Calculated properties

Crystal & System & Method & Work function [eV] \\
\hline
ScAg & (110) slab, thickness of about 10 Å, with substitution of the outermost Sc by La & PBEsol & 2.61 \\